Simulation summary

Formula; Symmetry; Method; Result; measured
tetragonal RbAlF4; No. 123; r2SCAN shifted to the HSE06 gap; "direct absorption edge (α = 1 μm⁻¹) 9.85 eV; calculated E_onset − Eg 0.45 eV; direct absorption edge (α = 10 μm⁻¹) 10.69 eV; direct contribution to the absorption coefficient at 589 nm 0.00 per μm; ideal solar conversion efficiency of a 0.5 micron thick PV cell without phonon-assisted absorption 0.0 %"; -
cubic ScMgPd2; No. 225; r2SCAN meta-GGA; "modulus of rigidity 34.0 GPa; modulus of elasticity 92.7 GPa; ν 0.36; density 6.95 g/cm^3; bulk modulus B 112 GPa; universal elastic anisotropy (AU) 0.76"; -
KTl2SbCl6; R3; HSE06 hybrid DFT; "calculated Eg^dir 3.91 eV; calculated band gap with SOC 3.75 eV; calculated direct band gap with SOC 3.75 eV"; -
cubic HfTiCuZn; No. 216; r2SCAN meta-GGA; "Zn 3d electron count per atom (filled states) 9.9; Zn 3d-band center vs. EF (occupied states) -7.40 eV"; -
tetragonal CsMn2P2; No. 139; r2SCAN meta-GGA; "average partial charge on cesium by Bader partitioning 0.76 e; average partial charge on manganese by Bader partitioning 0.88 e; average partial charge on phosphorus by Bader partitioning -1.26 e"; -
Th2CH2; P-3m1; r2SCAN meta-GGA; "Th-site Vzz 3.10 ×10²¹ V/m²; asymmetry parameter of the electric field gradient at Th 0.00; unsigned quadrupole coupling constant (QCC) of Th 233 MHz; highest-frequency Th NQR line 69.9 MHz; C-site Vzz -0.31 ×10²¹ V/m²; asymmetry parameter of the electric field gradient at C 0.00"; -
orthorhombic PbMgMn2F8; No. 65; r2SCAN+U; energy offset ΔE to the next same-spin valence band 0.25 eV; -
monoclinic Sr2RhSnO6; No. 14; r2SCAN meta-GGA; density 6.44 g/cm^3; -
Sr2PbO4; Pbam; r2SCAN meta-GGA; "average partial charge on strontium by Bader partitioning 1.59 e; average partial charge on lead by Bader partitioning 2.02 e; average partial charge on oxygen by Bader partitioning -1.30 e"; -
trigonal Ti3MoGa2C2; No. 156; r2SCAN meta-GGA; "mean Ti Bader volume 9.6 Å³; mean Mo Bader volume 14.2 Å³; mean Ga Bader volume 20.4 Å³; mean C Bader volume 11.9 Å³"; -
tetragonal Ca2Ni3IrGe4; No. 115; r2SCAN meta-GGA; "Ca-site Vzz 0.55 ×10²¹ V/m²; asymmetry parameter of the electric field gradient at Ca 0.49; unsigned quadrupole coupling constant (QCC) of Ca 0.539 MHz; highest-frequency Ca NQR line 0.113 MHz"; -
RhPt3In2; Pmc21; r2SCAN meta-GGA; "average partial charge on rhodium by Bader partitioning -0.27 e; average partial charge on platinum by Bader partitioning -0.55 e; average partial charge on indium by Bader partitioning 0.96 e"; -
trigonal MgRh3Al2; No. 164; r2SCAN meta-GGA; "ε2^inter(3 eV) 11; ε2^inter(5 eV) 4.4"; -
monoclinic Mg17PdZn11; No. 8; r2SCAN meta-GGA; "Pd 4d electron count per atom (filled states) 9.6; Pd 4d-band center vs. EF (occupied states) -3.47 eV; Zn 3d electron count per atom (filled states) 10; Zn 3d-band center vs. EF (occupied states) -7.66 eV"; -
cubic K4AgCd3F12; No. 229; r2SCAN meta-GGA; "energy above the convex hull 42 meV atom⁻¹; cohesive energy per atom 3.50 eV/atom; density 4.10 g/cm^3"; -
monoclinic RbUO3Cl; No. 11; r2SCAN shifted to the HSE06 gap + spin-orbit coupling; "refractive index extrapolated to infinite wavelength 1.81; high-frequency dielectric constant ε∞ 3.29; 589 nm refractive index 1.86; optical anisotropy Δn in the long-wavelength limit 0.090; Δn at 589 nm 0.111; Abbe value 21"; -
monoclinic Ca2NpMoO6; No. 14; r2SCAN+U; "average partial charge on calcium by Bader partitioning 1.60 e; average partial charge on neptunium by Bader partitioning 2.61 e; average partial charge on molybdenum by Bader partitioning 2.01 e; average partial charge on oxygen by Bader partitioning -1.30 e"; -
orthorhombic VNiP2; No. 62; r2SCAN meta-GGA; "plasma energy 2.86 eV; root-mean-square Fermi velocity 3.48 ×10⁵ m/s; ρ·λ 22.6 ×10⁻¹⁶ Ω m²; minimum plasma frequency 2.38 eV; ħω_p (max) 3.21 eV; ρλ product along the best axis 18.6 ×10⁻¹⁶ Ω m²"; -
trigonal Pd7Pt4Cu; No. 164; r2SCAN meta-GGA; average volume per atom 14.8 Å³ per atom; -
hexagonal Na3Ba3AsP2; No. 189; r2SCAN+rVV10 shifted to the HSE06 gap; "real part of the refractive index at 589 nm with the electric field perpendicular to c 3.33; index of refraction along c at a wavelength of 589 nm 3.17"; -
monoclinic C12H19O4P; No. 4; HSE06 hybrid DFT; "calculated Eg^dir 5.54 eV; calculated band gap with SOC 5.52 eV"; -
cubic Sc2RuPt; No. 225; r2SCAN meta-GGA; "Sc 3d electron count per atom (filled states) 1.8; Sc 3d-band center vs. EF (occupied states) -2.74 eV; Ru 4d electron count per atom (filled states) 7.6; Ru 4d-band center vs. EF (occupied states) -2.16 eV; Pt 5d electron count per atom (filled states) 8.9; Pt 5d-band center vs. EF (occupied states) -4.26 eV"; -
Cs3La2US6; C2/m; r2SCAN+rVV10; absolute value of the spin moment μS at the U site (SOC included) 2.41 μB; -
orthorhombic Li4ZnN3H3; No. 44; r2SCAN meta-GGA; "Zn 3d electron count per atom (filled states) 10; occupied Zn 3d band center relative to the valence band maximum -5.64 eV; N 2p electron count per atom (filled states) 4.8; occupied N 2p band center relative to the valence band maximum -2.68 eV; H 1s electron count per atom (filled states) 0.3; occupied H 1s band center relative to the valence band maximum -5.39 eV"; -
hexagonal Zr2Fe3Cu; No. 194; r2SCAN meta-GGA; "mean Zr Bader volume 14.7 Å³; mean Fe Bader volume 14.8 Å³; mean Cu Bader volume 14.9 Å³"; -
NaCl-type TmP; -; r2SCAN meta-GGA; "ε2^inter(3 eV) 8.8; ε2^inter(5 eV) 9.0"; -
rhombohedral Ba2Rh3IrO12; No. 160; r2SCAN meta-GGA; "Ir–O nearest-neighbor distance 1.89 Å; Rh–O nearest-neighbor distance 1.92 Å; Ba–O nearest-neighbor distance 2.66 Å"; -
Rb2Y2PaS6; C2/m; r2SCAN+rVV10; "E_VBM − E_VBM(opposite spin) 2.33 eV; onset of opposite-spin states above the bottom of the conduction band 0.10 eV"; -
tetragonal Mg2CuGa8; No. 123; r2SCAN meta-GGA; "real permittivity ε′ at 633 nm -38; dielectric loss factor ε″ at 633 nm wavelength 28"; -
C20H14CdN16S2; P-1; r2SCAN+rVV10 shifted to the HSE06 gap; "refractive index n at 31° from [100] (λ = 589 nm) 1.66; refractive index (589 nm, 32° from c) 1.97; refractive index n for 589 nm light polarised nearly perpendicular to (010) 2.05"; -
triclinic C14H12F3NO4; No. 2; r2SCAN+rVV10; energy separation between the two highest valence bands 0.13 eV; -
orthorhombic TaSbO4; No. 33; r2SCAN meta-GGA; "energy above the convex hull 0.0 meV atom⁻¹; cohesive energy per atom 6.07 eV/atom; density 7.49 g/cm^3; formation energy per atom including spin-orbit coupling -2.414 eV/atom"; density 7.53 g/cm³ (stibiotantalite)